Computed values

BiMg2O4 (C2/m) by r2SCAN → magnetic moment per atom 0.00 μB/atom
Sc2N (R-3m), (10-17) slab by r2SCAN → work function φ 3.02 eV
ordered In0.875Ga0.125As (P-4m2) by HSE06+D3 → computed Eg^SOC 0.55 eV, density 5.75 g/cm3, ΔE vs. competing phases 8 meV per atom
AgCd2AlTe4 (I-42m) by HSE06+D3 → computed E_gap 1.97 eV
Ag8Au(BC4N4)7(CN)4 (Cm) by HSE06 → computed E_gap 4.23 eV
CuHg2AlTe4 (I-4) by r²SCAN+rVV10 → modulus of rigidity 19 GPa, elastic modulus (E) 51 GPa
PdSnF6 (R-3) by r2SCAN → computed E_gap 2.45 eV
CrSn24Ge7Te32 (R3m) by r²SCAN+rVV10 → volume per atom 30.9 A^3/atom
Ti13O22 (P-1) by r2SCAN → E_f -3.24 eV per atom
iridarsenite (iridium diarsenide) by r²SCAN, under hydrostatic pressure → bulk modulus under hydrostatic pressure 167 GPa
BaCaIn4Se8 (Fddd) by HSE06 → E_f -1.15 eV per atom
Ca12YFe3Al4Zr8Si4O48 (C2) by r²SCAN+U → E_f -3.40 eV per atom
Ba4Hf3S10 (I4/mmm) by r²SCAN+rVV10 → E_f -2.19 eV per atom
Cu8TiSn3S12 (P1) by HSE06 → computed E_gap 1.29 eV
Y6GaTe3Se2 (C2/m), temperature: 300 by r²SCAN+rVV10 (remark: without scattering by electrons; metallic, and in good metals electrons carry most of the heat; the lattice part leaves out scattering by electrons, so may be too high) → lattice contribution to the thermal conductivity at 300 K, maximized over direction (Boltzmann equation, r2SCAN functional) 13.15 W/(m·K), Tr(κL)/3 of the isotopically pure material at 300 K (BTE, r2SCAN functional) 11.68 W/(m·K), lattice thermal conductivity along the a axis at 300 K from the Boltzmann transport equation with r2SCAN 11.61 W/(m·K), κph(300 K) parallel to b from the Peierls–Boltzmann equation at the r²SCAN level 9.96 W/(m·K), lattice thermal conductivity κL in the c direction at 300 K from the phonon BTE with the r2SCAN functional 13.11 W/(m·K)
Ge3As2Te6 (R-3m) by the study of doping limits (r²SCAN+rVV10, against HSE06's band edges) → CBM energy minus n-type Fermi-level pinning energy 0.59 eV, p-type dopability limit above the valence band edge -0.11 eV
TiCr2 (Fd-3m) by PBEsol → modulus of rigidity 79 GPa, elastic modulus (E) 211 GPa
Ru3Si (P4/mmm), dilute Bi solute by r2SCAN → Bi solution enthalpy 1.11 eV, Bi dissolution enthalpy under solute-saturated conditions 1.11 eV, change in crystal volume on incorporating a single bismuth impurity 9.6 Å^3
LuRhGe (Pnma), (201) slab by r²SCAN+rVV10 → surface energy γ 1.88 J/m²
Ag2InGaO4 (P2/m), (001) slab, slab: large by the study of adsorption in HSE06+D4 (starting from r²SCAN's structures) (remark: at this coverage) → energy of adsorption of CO from the D4-corrected HSE06 hybrid functional -1.33 eV
Hf3ZrN (Cm), (001) slab by r2SCAN → surface energy γ 1.94 J/m²
ordered MgTe0.25Se0.75 (Pmn21) by HSE06 → computed smallest valence-to-conduction band separation at the same k-point 3.49 eV
Li4CrTiO6 (C2) by r²SCAN+U → E_f -2.55 eV per atom
Fe4AlSi3 (P4/mmm), (100) slab by the study of adsorption in BEEF-vdW (on RPBE's structures) → BEEF-vdW ensemble uncertainty in the H adsorption energy 0.09 eV, BEEF-vdW ensemble uncertainty in the S adsorption energy 0.17 eV, BEEF-vdW error estimate for the adsorption energy of hydrogen relative to that of sulfur 0.14 eV